Computed values

crystal & symmetry & system & theory & remark & result \\
\hline
InGaZnO4 in a low-density amorphous state at 5.53 g/cm³ & - & metal atom (of those within 4 Å) whose 1s level changes most at interstitial H (charge +1) & LAK on r²SCAN geometries & such values missed their lab check; a learned potential made the glass; some sites aren't minima in HSE06; some sites include a lasting rearrangement of the glass & size of the quadrupole coupling C_Q of ⁶⁷Zn (mean over 11 sites where that is Zn) 27.5 MHz; size of the quadrupole coupling C_Q of ⁶⁷Zn (lowest of 11 sites where that is Zn) 10.9 MHz; size of the quadrupole coupling C_Q of ⁶⁷Zn (highest of 11 sites where that is Zn) 56.7 MHz; scatter (1σ) of the size of the quadrupole coupling C_Q of ⁶⁷Zn (over 11 sites where that is Zn) 12.4 MHz \\
SiO2(101) (α-cristobalite, single SiOH: 4.9 nm⁻²) & - & Cl atom (in Cl3H3MoN2; bonded to Mo; one of 2 alike) of the adsorbed product of the step O-MoCl4* + N2H4 → O-MoCl3(NHNH2)* + HCl (earlier: MoCl5 binds at O-H and loses Cl as HCl), coverage 0.61 per nm² & r²SCAN ΔSCF on r²SCAN+rVV10 geometries & its lab check passed, but had no case like this; the product may have lower forms & core-level Cl 2p3/2 binding energy (from the vacuum level of the adsorbate-free surface, calibrated to one measured line) 204.99 eV \\
monoclinic HfO2 & P21/c & Ir on Hf's site, net spin 1 μB at charge 0 and 0 μB at charge -1 & HISS & the host also self-traps holes; such barriers missed their lab check, and real ones can be far lower & Marcus capture barrier (hole capture at charge -1) 1.30 eV \\
Ga-doped, O-deficient tetragonal ZrO2 (P42/nmc) with Ga on 6.25% of cation sites and compensating vacancies on 1.56% of O sites & - & clamped to the polar phase's (001) plane at -1% biaxial strain, in its own lowest orientation, one quasi-random Zr30Ga2O63 cell & GGA-PBEsol & the same calculation in r2SCAN+rVV10 missed its lab check & mean static permittivity (at fixed strain) 41.1; static permittivity normal to the film (at fixed strain, with its fourfold axis in the film's plane) 53.1; lowest principal static permittivity (at fixed strain) 20.2; middle principal static permittivity (at fixed strain) 50.0; highest principal static permittivity (at fixed strain) 53.2 \\
diamond cubic Si & Fd-3m & S on Si's site next to Sn on Si's site, net spin 1 μB at charge +1 and 0 μB at charge 0 & HISS & from an extrapolated curve; such barriers missed their lab check, and real ones can be far lower & classical capture barrier from the configuration-coordinate curves (electron capture at charge +1) 0.68 eV \\
cubic Mo (molybdenum) & Im-3m & substrate-free layer, 1.12 nm thick, parallel to the (110) plane, 5 atomic layers, with 7.1 F atoms/nm² adsorbed in an ordered layer on the top face & r2SCAN meta-GGA & - & relaxed interlayer spacing (layers 1 and 2 from the top) 2.175 Å; relaxed interlayer spacing (layers 2 and 3 from the top) 2.245 Å; relaxed interlayer spacing (layers 3 and 4 from the top) 2.246 Å \\
reaction Ru(tmm)* → Ru(CH2C(CH)CH2)* + H* on Ru(10-11) & - & tmm: trimethylenemethane & rev-vdW-DF2 & - & C-H distance in the transition state (breaking bond) 1.59 Å; magnitude of the transition state's imaginary frequency (rigid slab) 942 cm-1; net Bader charge on the adsorbate in the transition state -0.51 e; zero-point correction to the forward barrier -0.16 eV \\